Simulation summary

Within hybrid DFT (HSE06), Ga2BaGeO6 (R3, no. 146) (R3 order with 33% unlike pairs) is found to have an E − E(R-3 order, 67% unlike pairs) of 82.89 meV per atom.